monoclinic Mo2W2S7Se (space group Pm, No. 6) was studied in PBE+D3(BJ), where its average interlayer distance d equals 6.077 Å.
Within r2SCAN+D3(BJ), HfSnS2Se2 (space group P2/m) is found to have an average interlayer distance d of 6.090 Å.
monoclinic SnZrSe2S2 (space group P2/m, No. 10) was studied in PBE+D3(BJ), where its average interlayer distance d equals 5.912 Å.
Within PBE+D3(BJ), monoclinic ZrHf2Se4Te2 (space group C2/m, No. 12) is found to have an average interlayer distance d of 6.307 Å.
Within PBE+D3(BJ), monoclinic zirconium titanium tin sulfide ZrTiSn2S8 (space group P2, No. 3) is found to have an average interlayer distance d of 5.741 Å.
monoclinic tantalum niobium sulfide TaNbS4 (space group P2/m, No. 10) was studied in PBE+D3(BJ), where its average interlayer distance d equals 5.748 Å.
monoclinic Sb4Se3Te3 (space group Cm, No. 8) was studied in PBE+D3(BJ), where its average interlayer distance d equals 9.667 Å.
Within PBE+D3(BJ), monoclinic Mo5Se7Te3 (space group Cm, No. 8) is found to have an average interlayer distance d of 6.520 Å.
monoclinic aluminum selenide AlSe (space group C2/m, No. 12) was studied in r2SCAN+D3(BJ), where its average interlayer distance d equals 5.515 Å.
monoclinic NiPO3 (space group C2/m, No. 12) was studied in rev-vdW-DF2 (remark: not the ground state), where its average interlayer distance d equals 5.147 Å.
monoclinic silver copper iodide AgCuI2 (space group P2_1/m, No. 11) was studied in PBE+D3(BJ), where its average interlayer distance d equals 6.063 Å.
Within PBE+D3(BJ), MoSeTe (space group Cm) is found to have an average interlayer distance d of 6.660 Å.
Within PBE+D3(BJ), monoclinic magnesium mercury iodide MgHgI4 (space group P2_1/m, No. 11) is found to have an average interlayer distance d of 6.320 Å.
monoclinic hafnium zirconium sulfide HfZrS4 (space group C2/m, No. 12) was studied in PBE+D3(BJ), where its average interlayer distance d equals 5.743 Å.
Within rev-vdW-DF2, monoclinic SnGeSe2 (space group P2_1/m, No. 11) is found to have an average interlayer distance d of 11.40 Å.
Within PBE+D3(BJ), Sc4Se3Te3 (space group P2/m) is found to have an average interlayer distance d of 9.609 Å.
Within PBE+D3(BJ), monoclinic HfSTe (space group C2/m, No. 12) is found to have an average interlayer distance d of 6.463 Å.
Within PBE+D3(BJ), monoclinic magnesium zinc chloride MgZnCl4 (space group P2/m, No. 10) is found to have an average interlayer distance d of 5.819 Å.
monoclinic Mo2S3Se (space group Pm, No. 6) was studied in r2SCAN+D3(BJ), where its average interlayer distance d equals 6.235 Å.
monoclinic Bi3SbTe6 (space group Cm, No. 8) was studied in r2SCAN+D3(BJ), where its average interlayer distance d equals 10.43 Å.
monoclinic BiScSb2Te6 (space group Cm, No. 8) was studied in rVV10, where its average interlayer distance d equals 10.28 Å.
monoclinic SnSSe (space group Cm, No. 8) was studied in PBE+D3(BJ), where its average interlayer distance d equals 5.921 Å.
Within PBE+D3(BJ), monoclinic Bi3SbSe2Te4 (space group Pm, No. 6) is found to have an average interlayer distance d of 9.891 Å.
Within r2SCAN+D3(BJ), monoclinic BiSb5Te9 (space group Cm, No. 8) is found to have an average interlayer distance d of 10.34 Å.
Within PBE+D3(BJ), monoclinic indium gallium selenide InGaSe2 (space group C2/m, No. 12) is found to have an average interlayer distance d of 4.429 Å.
monoclinic W2S3Se (space group Pm, No. 6) was studied in PBE+D3(BJ), where its average interlayer distance d equals 6.136 Å.
monoclinic W2Se3Te (space group C2/m, No. 12) was studied in rev-vdW-DF2, where its average interlayer distance d equals 6.717 Å.
monoclinic WTeSe (space group Pm, No. 6) was studied in PBE+D3(BJ), where its average interlayer distance d equals 6.571 Å.
Within PBE+D3(BJ), monoclinic aluminum chloride AlCl3 (space group C2/m, No. 12) is found to have an average interlayer distance d of 5.812 Å.
Within rev-vdW-DF2, SnGeSeTe (space group Pm) is found to have an average interlayer distance d of 11.58 Å.
Within PBE+D3(BJ), monoclinic Bi4Sb2Te9 (space group C2/m, No. 12) is found to have an average interlayer distance d of 10.05 Å.
monoclinic SbPO4 (space group P2_1/m, No. 11) was studied in r2SCAN+D3(BJ), where its average interlayer distance d equals 5.038 Å.